DFT results

DFT-r2SCAN predicts that a tin dopant on a carbon site in 4H-silicon carbide (site 2b, first coordination shell 4 × Si, average site–Si distance 1.88 Å) has a closest tin–silicon distance, charge state +1 of 2.29 Å, an off-center displacement of Sn (charge state +1) of 0.03 Å, a closest tin–silicon distance, charge state 0 of 2.28 Å and an off-center displacement of Sn (charge state 0) of 0.01 Å.